First-principles data

Formula & Space group & Method & net magnetization [μB per atom] \\
\hline
trigonal Ag$_{2}$PS$_{3}$ & P312 & r²SCAN+rVV10 & 0.00 \\
cubic KUO$_{3}$ & Pm$\bar{3}$m & r²SCAN+U & 0.00 \\
CuAlSe2 & P-42c & r2SCAN meta-GGA & 0.00 \\
tetragonal Fe$_{2}$NiPd & P4/mmm & DFT (PBE) & 1.64 \\
orthorhombic LuNiGe$_{2}$ & Cmcm & r2SCAN meta-GGA & 0.00 \\
triclinic Na$_{3}$BS$_{3}$ & P$\bar{1}$ & DFT (PBE) & 0.00 \\
rhombohedral Cs$_{2}$LaS$_{2}$ & R$\bar{3}$m & r²SCAN+rVV10 & 0.00 \\
CaMg2Sb2 & P-3m1 & r²SCAN+rVV10 & 0.00 \\